Simulation summary

| Crystal | Method | Adatom–Ru bond length (shortest) at the lowest-barrier diffusion transition state [Å] | Perpendicular height at the transition state for the most favourable hop, referenced to the clean surface's highest atom [Å] | Bader charge in the transition state (TS) of the easiest hop [e] | Absolute Hirshfeld spin moment of the adatom at the saddle point of the easiest hop [Bohr magnetons] |
|---|---|---|---|---|---|
| isolated C adatom on Ru(10-10) | DFT (PBEsol) | 1.86 | 0.92 | -0.55 | 0.00 |